formula & space group & functional & energy of formation [eV/atom] & observed \\
\hline
IrNaKCl6 & P-31c & r²SCAN+rVV10 & -1.35 & - \\
Sr5YS6 & C2/m & r²SCAN+rVV10 & -2.43 & - \\
Zn(NO3)2·2H2O & P21/c & r²SCAN+rVV10 & -0.83 & formation enthalpy = -264.94 kcal/mol for Zn(NO3)2(H2O)2 (298 K) \\
MoIrZn2 & P4mm & DFT-r2SCAN & -0.18 & - \\
CuAl & P4/mmm & DFT-r2SCAN & -0.17 & CuAl (C2/m): formation enthalpy = -9.8 kcal/mol (298 K) \\
HgPd4F12 & I4/mmm & DFT-r2SCAN & -1.45 & - \\
Bi3Sr5 & P63/mcm & r²SCAN+rVV10 & -1.10 & - \\
Y3Sc7 & C2/m & DFT-r2SCAN & 0.09 & - \\
Ru5Mn & P-62m & DFT-r2SCAN & 0.01 & - \\
SnZnCsBr5 & C2/c & r²SCAN+rVV10 & -1.19 & - \\
AuAg2Ba8N & P2/m & DFT-r2SCAN & -0.32 & - \\
SrMoO3(HAsO4)·H2O & C2/c & DFT-r2SCAN & -1.80 & - \\
CuBiOTe & P4/nmm & DFT-r2SCAN & -0.60 & - \\
PtPdNi4 & F-43m & DFT-r2SCAN & 0.04 & - \\
K2Re3Se6 & C2/c & DFT-r2SCAN & -0.80 & - \\
Ga2RhRu & Fm-3m & DFT-r2SCAN & -0.58 & - \\
Rh3Fe2 & I4/mmm & DFT-r2SCAN & -0.18 & - \\
IrRuTiSc & F-43m & DFT-r2SCAN & -0.93 & - \\
CaMgIrGe2 & I-4m2 & DFT-r2SCAN & -0.54 & - \\
Sr2NiPt3Ga4 & P-4m2 & DFT-r2SCAN & -0.81 & - \\
Ti3GeC & Cmcm & DFT-r2SCAN & -0.86 & - \\
Pd4ZrSc2Ge4 & Immm & DFT-r2SCAN & -0.84 & - \\
Ga2Te2ICl & Cm & r²SCAN+rVV10 & -0.63 & - \\
Rh5Zr2MgB2 & P4/mbm & DFT-r2SCAN & -0.83 & - \\
ZrCuBa2Te5 & Cmc21 & r²SCAN+rVV10 & -1.27 & - \\
C6H11NO3 & P21 & r²SCAN+rVV10 & -0.41 & - \\
PaAgTl2Te4 & P2/m & r²SCAN+rVV10 & -0.54 & - \\
PbP2O7 & P21 & DFT-r2SCAN & -1.94 & - \\
SnZnCaAs2 & Cmc21 & DFT-r2SCAN & -0.62 & - \\
In2Pd2MgLi2 & R-3m & DFT-r2SCAN & -0.58 & - \\
ScSbTe & Pnma & r²SCAN+rVV10 & -0.99 & - \\
Rh2Mg9Y3 & Immm & DFT-r2SCAN & -0.22 & - \\